With HSE06+D3(BJ), we obtain for trigonal Mg2Ga2Se3Te2 in P-3m1 a calculated Eg^dir of 2.181 eV and a harmonic mean of the directional hole effective masses of 0.421 m0.